isolated slab with 6 metal-atom layers built from bulk P42/nmc HfO₂ in the (001) orientation, indexing cell: 3.6 × 3.6 × 5.2 Å, surface substitution: O → 2 Cl, count on each face: 1 per 25 Å² cell / r2SCAN+rVV10 (remark: not checked against measurements; it may have no barrier to the lower form; only metastable; the k-mesh can miss a band edge) / electron affinity measured from the bulk E_C to the mean of the two surface vacuum levels 4.08 eV
polar o-Hf₀.₅Zr₀.₅O₂ with 12.5% of the cations replaced by Ho and 3.12% of the O sites left vacant as compensation, mechanically free, single Hf₁₄Zr₁₄Ho₄O₆₂ SQS, monodomain, long axis as 1, polarization as 3, sign of P taken from the fluorite reference / r2SCAN+rVV10 (remark: not checked against measurements; functionals disagree widely) / piezoelectric constant e33 -0.74 C m⁻²
SiClCH₃* dissociation to SiCH₃* and Cl* on NiSi(010) with mixed Ni/Si termination (indexed with b < a < c) / rev-vdW-DF2 (remark: this method missed its lab check; the surface itself rearranges; the barrier may be too low, as DFT didn't follow the whole path) / activation energy (E_a) relative to the adsorbed reactant state 0.41 eV
a-Al₂O₃ with a surface fluorine concentration of 7.2 at./nm², etch step *AlF2 + HF(g) → *AlF2-F + H (on 1 O) (HF splitting its H-F bond), initial coordination shell of the Al atom at the site: 2 F at 1.65 and 1.72 Å, 2 O at 1.79 and 1.82 Å, supercell area 1.11 nm² / HSE06-D3(BJ)//r2SCAN+rVV10 (remark: not checked against measurements; a higher saddle may lie on the way; a lower path may exist; one patch of a glass that a learned potential made; one site of one small amorphous model; the surface is metastable, as it has a lower form) / E(TS) − E(adsorbed reactants) 0.98 eV / relative TS energy (separated reactants = 0) 0.08 eV / reverse activation energy 1.02 eV
zincblende Zn₀.₆₇Mg₀.₃₃O with 4.17% Ti and 4.17% charge-compensating vacancies on the cation sublattice, fully relaxed, single Zn₂₈Mg₁₆Ti₂O₄₈ SQS / r2SCAN+rVV10 (remark: not checked against measurements) / cell length a 4.556 Å
surface reaction Rh(CH₂CHCH₂)₃_ads → Rh(CH₂CHCH₂)₂(CH₂CHCH)_ads + H_ads on Rh(211) with 7.9 × 10¹⁴ cm⁻² of preadsorbed NH, 1.78 nm² surface supercell / harmonic transition-state theory on RPBE//rev-vdW-DF2 (remark: the layer rearranges into a higher form than its reference, and a lower one may exist; the barrier may be too low, as DFT didn't follow the whole path; may be too fast, as any rise to the separated fragments isn't counted) / log10(reaction probability per collision from the gas) at 300 °C, site blocking by the layer ignored -26.6
InAl₇N₈ (Cm), lead incorporated on the aluminum sublattice, ordered-alloy cell, site 2a, N coordination number 4, mean interatomic distance to these N atoms 1.91 Å / DFT-HSE06 (remark: a charge may not be stable; this method missed its lab check on levels) / ZPL energy for hole capture by the 0 charge state 3.02 eV / Franck-Condon shift d_FC for capture of a hole by a center of charge 0 0.78 eV / average phonon energy ⟨ħω⟩ for hole trapping at a defect of charge 0 72 meV / lower limit on the Huang–Rhys factor for hole capture by a center of charge 0 10.8 / crossing-point barrier for nonradiative multiphonon hole capture by the center in charge state 0 1.61 eV / PL band maximum ħω_max for radiative capture of a VBM hole in charge state 0 2.24 eV
otherwise pristine GaP(110) surface, reaction PH3(g) + CH3* → PH2* + CH4(g) (exchange with a surface group; the molecule's H atom bonds to the surface group's C atom, and the rest of the molecule stays on the surface) at a surface Ga atom, an adjacent phosphorus terminated by hydrogen, lateral cell area 1.25 nm² / rev-vdW-DF2//r2SCAN+rVV10 (remark: not checked against measurements) / energy of adsorption of the unreacted species (exothermic taken as negative) -0.82 eV / net energy change from isolated reactants to isolated products -0.69 eV / energy of reaction with all products still adsorbed, relative to the isolated reactants -0.89 eV / energy cost of releasing the product molecule from the surface into the gas phase 0.20 eV